DFT results

- SnAs4S7 (#8): DFT-PBEsol mean distance from As to its 6 nearest neighbours 2.650 Å